Within r2SCAN, tetragonal Y₂Pd₄CuGa₃ intermetallic (P4̄m2, no. 115) is found to have a σ_abs/V for a small spherical nanoparticle in water at λ = 400–700 nm of 27 μm²/μm³ and a σ_abs/V for a small spherical nanoparticle in water at λ = 700–1350 nm of 4.4 μm²/μm³.

Within HSE06, monoclinic BiCuO₆Te (Pc, no. 7) is found to have a calculated E_g (direct) of 0.62 eV.

Within r2SCAN, cubic cobalt ruthenium sulfide (Co₈RuS₈) (Fm3̄m, no. 225) is found to have an absolute value of the nuclear quadrupole coupling constant of ruthenium of 6.00 MHz and a highest nuclear quadrupole resonance frequency of ruthenium of 1.73 MHz.

Within r²SCAN+U shifted to the HSE06 gap, rhombohedral strontium uranium chloride (SrUCl₆) (R3̄, no. 148) is found to have a long-wavelength refractive index of 1.72, an electronic contribution to the dielectric constant of 2.94, a real refractive index (589 nm) of 1.74, a long-wavelength birefringence of 0.003, a double refraction for 589 nm light of 0.004 and a ν_d of 34.

Within HSE06, orthorhombic AtF₂NaO₂ (Cmcm, no. 63) is found to have a calculated bandgap energy of 5.13 eV.

TaMo3Se2S6 (Pmm2) was studied in r²SCAN+rVV10, where its average volume of tantalum atoms by Bader partitioning equals 12.0 Å³, its average volume of molybdenum atoms by Bader partitioning equals 13.0 Å³, its average volume of selenium atoms by Bader partitioning equals 23.3 Å³ and its average volume of sulfur atoms by Bader partitioning equals 21.7 Å³.

Within r2SCAN, cubic yttrium ruthenium germanide (Y₄Ru₇Ge₆) (Im3̄m, no. 229) is found to have a CIELAB lightness L* of 78, an a* of 5, a CIELAB b* (+ yellow, − blue) of 3 and a chroma (C*_ab) of 6.

Within r²SCAN+U, monoclinic calcium copper iridium oxide (Ca₂CuIrO₆) (C2/m, no. 12) is found to have a net magnetic moment μ of 0.00 μB/atom.